NdMn6Si6 (P6/mmm); MACE-MPA-0 (machine-learned potential); Voigt–Reuss–Hill shear modulus: 77.31 GPa; Young's modulus E in the Hill approximation: 192.3 GPa; elastic stiffness c11: 198.0 GPa; elastic stiffness c12: 91.41 GPa; elastic stiffness c13: 53.18 GPa; elastic stiffness c33: 350.4 GPa